Calculations on cyclo[CH(SiH)CHCHCHCH]* → cyclo[CH(Si)CHCHCHCH]* + H* on Si/Ti-terminated Ti5Si3(0001) with r2SCAN+rVV10//rev-vdW-DF2 (remark: the same calculation in rev-vdW-DF2 missed its lab check; run without spin, with rev-vdW-DF2's change with spin added; the program warned about an electronic state; the barrier may be too low, as DFT didn't follow the whole path; the barrier may be far too high, as the path may not begin at the reactant's lowest pose) yield an activation barrier from the adsorbed reactant of 0.66 eV.
With G0W0@ωB97X-D3(BJ)//ωB97X-D3(BJ), we obtain for gaseous InBr3(C2H4) (name: tribromo(ethylene)indium) (remark: not checked against measurements) a binding energy of occupied level 2 (counted from the highest, with levels of like energy grouped) of 10.7 eV, a binding energy of occupied level 3 (counted from the highest, with levels of like energy grouped) of 11.9 eV, a binding energy of occupied level 4 (counted from the highest, with levels of like energy grouped) of 12.3 eV, a binding energy of occupied level 5 (counted from the highest, with levels of like energy grouped) of 14.5 eV, a binding energy of occupied level 6 (counted from the highest, with levels of like energy grouped) of 14.7 eV and a binding energy of occupied level 7 (counted from the highest, with levels of like energy grouped) of 16.3 eV.
Calculations on WCl(ad) → W(ad) + Cl(ad) on the Si-terminated tetragonal WSi2(112) slab pre-dosed with 12.1 Si per nm² (surface cell area 1.24 nm²) with rev-vdW-DF2 (remark: this method missed its lab check on clean surfaces' barriers; the surface itself rearranges; the layer rearranges into a higher form than its reference, and a lower one may exist) yield a reverse activation barrier from the separately adsorbed products of 0.70 eV.
Calculations on near-interface Zn_Al in an a-Al2O3/a-In3GaZn2O8 stack (0.3 Å into the amorphous Al2O3 from interface 1, at a site bonded to 4 O, Fermi level at the VBM of amorphous In3GaZn2O8, against hcp Zn and fcc Al) with DFT-HSE06 (remark: one site in one model; a hybrid's energy for a metal is a doubtful reference; not checked against measurements) yield a formation energy (charge +1) of 5.39 eV, a formation energy (charge 0) of 5.77 eV and a formation energy (charge -1) of 6.77 eV.
With PBEsol on rescaled r2SCAN geometries (VASP), we obtain for He occupying an interstitial site at a (4,1) stacking fault lying in the (0001) plane of SiC [P63mc] (4H polytype, Zhdanov symbol read towards the Si-terminated face, charge state q = 0) (remark: not checked against measurements) a segregation energy (on the lowest site near the fault's middle, negative if bound) of -0.009 eV.
Calculations on Al(Me-amd)(C2H5) adsorbed on Al-terminated NiAl(100) (Me-amd: N,N'-dimethylacetamidinate) with rev-vdW-DF2 yield a work function change on adsorption (one adsorbate per 1.0 nm²) of -0.47 eV and a highest harmonic wavenumber of the adsorbate of 2997 cm-1.
Calculations on a freestanding 0.42-nm-thick (10-10)-oriented thin film of Ni2Al3 [P-3m1] (atomic layers: 4, termination: Al on both faces) with PBEsol on rescaled r2SCAN geometries yield a density of states at the Fermi level of 0.294 states/(eV atom).
Calculations on the Te_O defect in monoclinic HfO2 (charge +1, spin 1/2, on the O site with 3 Hf at a mean 2.08 Å, about C1 symmetry, nucleus: O with 4 Hf at 2.17 to 2.26 Å, 2.85 Å from the atom with the most spin) with DD-PBE0 on HSE06 geometries (remark: this charge is never the stable one) yield an isotropic ¹⁷O hyperfine coupling a of -31.5 MHz, an axial ¹⁷O hyperfine coupling b (A∥ = a + 2b) of -7.99 MHz, a quadrupole coupling eQVzz/h of ¹⁷O of -0.63 MHz and a net spin on the atom (in its Voronoi cell) of 0.061 electrons.
With PBE0-D3(BJ)//ωB97X-D3(BJ), we obtain for the gas-phase insertion Si(CH3)3(N(CH3)2) + SiHCl → CH3N(CH3)Si(CH3)2SiHClCH3 (remark: the same calculation in ωB97M-V missed its lab check on activation energies) an activation enthalpy at 298 K (from separated reactants, singlet path) of 26.0 kJ/mol.
With PBEsol on r2SCAN+rVV10 geometries, we obtain for a free-standing (-111) film of 6 cation layers cut from monoclinic (P21/c) ZrO2 (2×1 cell, bare, doped with 2 Y for Zr and 1 O vacancy per 89 Å² cell, dopants in the outermost cation layer) (remark: not checked against measurements) a solution energy (taking up bixbyite Y2O3 and giving off monoclinic ZrO2) of -0.367 eV per Y and a change on doping in the vacuum-level step (face near the dopants minus far face) of -0.47 eV.
With HISS, we obtain for the Br_O defect in bixbyite In2O3 [Ia-3] (spin state with total moment 0 μB for defect charge +3 and 1 μB for defect charge +2) (remark: a lower electronic state was found; such values missed their lab check) a vertical emission energy if radiative (electron capture at charge +3) of 0.43 eV.
Calculations on a C atom (bonded to H and 2 C; one of 2 alike) of intact adsorbed MgCp2 on W(110) (clean surface) (0.88 nm⁻² coverage) with r2SCAN+rVV10 (remark: partly dissociated, with a bond stretched by over 18%) yield a bond length C-H of 1.08 Å, a shortest bond length C-C of 1.37 Å, a longest bond length C-C of 1.44 Å and a height above the adsorbate-free surface's top heavy atom of 3.4 Å.
Calculations on Cu replacing Si at a (111) twin boundary in NiSi (MnP-type) (solute concentration per unit boundary area: 2.63 nm⁻²) with r2SCAN + Landauer transport (remark: this method missed its lab check on pure metals' clean boundaries; the solute hardly binds there; the solute's site lies off the boundary plane; may not be converged) yield a specific resistance added to the clean boundary's of 0.1 fΩ m², a specific resistance of 1.65 fΩ m², a mean electron reflection probability of 50.3 % and a Landauer conductance per area of 0.3042 ×10¹⁵ S/m².
Calculations on perovskite-type KTaO3 (film orientation: (111), biaxial strain: -2%, SG: R-3m) with r2SCAN+rVV10 (remark: not checked against measurements) yield an effective coordination number of Ta of 6, a largest displacement of Ta from its ideal site of 0.00 Å and a largest displacement of O from its ideal site of 0.00 Å.
With LAK on r2SCAN geometries, we obtain for GaSb (F-43m) with In replacing 3.12% of the Ga atoms (5.5×10²⁰ cm⁻³) (neutral dopants in a periodic supercell, lattice constants fixed at the undoped r2SCAN+rVV10 values, without SOC) (remark: not checked against measurements) an energy of the conduction valley at L relative to the band edge (undoped host) of 0.126 eV, a change on doping in the energy of the conduction valley at L relative to the band edge of -0.008 eV, an energy of the conduction valley at 0.81 of the way from Γ to X relative to the band edge (undoped host) of 0.455 eV and a change on doping in the energy of the conduction valley at 0.81 of the way from Γ to X relative to the band edge of -0.016 eV.
With PBEsol on rescaled r2SCAN geometries, we obtain for an isolated [110] nanowire with a diameter of 0.43 nm, made of HfN [Fm-3m] (4-atom Hf2N2 repeat unit) (remark: another spin state competes) a density of states at the Fermi level (broadened, with the Fermi level inside its gap) of 0.0006 states/(eV atom).
Calculations on a bilayer of H-MoSTe (S-Mo-Te from the bottom) in AbA CaC stacking (stacking written from the bottom layer up, anion sites capitalized) with rev-vdW-DF2 with spin-orbit coupling (remark: not checked against measurements; rough, as the gap is nearly or fully closed) yield a valence band maximum relative to the vacuum above (at 0.03 of the way from Γ to K) of -3.531 eV, a share of the valence band maximum on layer 1 from the bottom of 97 %, a share of the valence band maximum on layer 2 from the bottom of 3 %, a conduction band minimum relative to the vacuum above (at 0.56 of the way from Γ to K) of -3.530 eV, a share of the conduction band minimum on layer 1 from the bottom of 4 % and a share of the conduction band minimum on layer 2 from the bottom of 96 %.
Calculations on solid Tb(C5H4SiMe3)3 (C5H4SiMe3 has SMILES C[Si](C)(C)c1cc[cH-]c1) (molecular crystal, space group Pbca, Z = 8) with r2SCAN-D4//rev-vdW-DF2 (remark: the same calculation in rev-vdW-DF2 missed its lab check on differences between like compounds) yield a static sublimation energy (no vibrations) of 132.7 kJ/mol, a sublimation enthalpy at 298 K (estimated as the static energy minus 2RT) of 127.8 kJ/mol and a D4 dispersion part of the static sublimation energy of 96.7 kJ/mol.
With DFT-r2SCAN, we obtain for Ti on the Co site at the CSL interface between Si-terminated CoSi2(111) and Si-terminated 3C-SiC(111) (one solute per 1.10 nm² of interface, lattice-matched at 9:13 surface cells with a 13.9° twist, mismatch strain of 1.5% and 1.5% taken up by SiC) (remark: not checked against measurements; an idealized interface, with no sites tried inside the SiC; may depend strongly on the coverage; includes a transfer of charge that parted faces wouldn't have) a free-surface segregation energy from its most stable form, off the lattice sites beside an empty Co site, in bulk CoSi2 (negative if bound) (solute on the SiC fracture surface) of 0.07 eV.
Calculations on near-interface Si_Al in an a-Al2O3/a-SiO2 stack (within a-Al2O3, 0.1 Å beyond interface 2, first shell of 4 O) with DFT-HSE06 (remark: one site in one model; a metastable level; includes a wider rearrangement of the stack; not converged with the cell's size; this method missed its lab check) yield a transition level above valence band of amorphous Al2O3 (0/-1) of 3.31 eV, a transition level below conduction band of amorphous Al2O3 (0/-1) of 2.13 eV, a transition level above valence band of amorphous SiO2 (0/-1) of 3.79 eV and a transition level below conduction band of amorphous SiO2 (0/-1) of 3.68 eV.
Calculations on SnO2 (P42/mnm) at a substitutional Br doping level of 5.7×10²⁰/cm³ (1.04% of O positions) (periodic array of neutral dopants, at the undoped r2SCAN lattice, site symmetry mm2) with DFT-r2SCAN (remark: not checked against measurements; another form is close in energy, and other methods may prefer it) yield a mean nearest-neighbor distance of Br of 2.448 Å, a shortest nearest-neighbor distance of Br of 2.403 Å, a longest nearest-neighbor distance of Br of 2.471 Å, a displacement of Br from the lattice site of 0.10 Å, a mean nearest-neighbor distance of the replaced atom in the undoped host of 2.064 Å and a mean linear lattice strain if the cell were freed of 0.446 %.
With RPBE on rescaled r2SCAN geometries, we obtain for the B_i defect in V2AlC [P63/mmc] (lowest-energy site, B coordinated by 3 Al and 3 V, referenced to α-rhombohedral B) (remark: not checked against measurements) a solution energy (without zero-point energy) of 1.78 eV.
Calculations on a (110) slab in vacuum with 4 cation layers cleaved from bulk α-PbO2-type TiO2 (space group Pbcn) (2 adsorbed H2O per face per 35 Å² surface unit cell, indices based on a 4.5 × 5.5 × 4.9 Å unit cell) with one-shot HSE06 on r2SCAN+rVV10 orbitals and geometries (remark: not checked against measurements; sensitive to the arrangement of H) yield a change in ionisation energy from the bare film (from the bulk band edge, mean of both faces) of 0.33 eV.
Calculations on the reaction IrH(PF3)4* → Ir(PF3)4* + H* on Ir(111) precovered with 5.0 P per nm² (1.61 nm² cell) with RPBE//rev-vdW-DF2 (remark: the reactant is unbound in this method, so this means little) yield an activation barrier from the adsorbed reactant of 1.63 eV.